Calculated properties

With r²SCAN+rVV10, we obtain for bare m-HfO2(001) + 2.8 HF(ads)/nm² in a rearranged geometry (1.05 nm² surface cell) (remark: a rebuilt layer, which a real surface needn't reach) a ⟨q_Bader⟩, added F, CN_Hf = 2 of -0.78 e and a d(F-Hf), mean for added F bonded to 2 Hf of 2.154 Å.
With r²SCAN+rVV10, we obtain for H-passivated Si(111) slab, one H per top Si atom, with 0.9 HF per square nanometre adsorbed on it (1.15 nm² surface cell) (remark: a rebuilt layer, which a real surface needn't reach) a ⟨q_Bader⟩, added H, CN_Si = 1 of -0.68 e and a d(H-Si), mean for added H bonded to 1 Si of 1.506 Å.
Calculations on hydroxyl-terminated alpha-Al2O3 (0001) (15.3 bridging OH per nm²) at a HCl coverage of 4.4 per nm² (1.37 nm² surface cell) with r²SCAN+rVV10 yield a ⟨q_Bader⟩, added Cl, CN_H = 1 of -0.51 e and a d(Cl-H), mean for added Cl bonded to 1 H of 1.415 Å.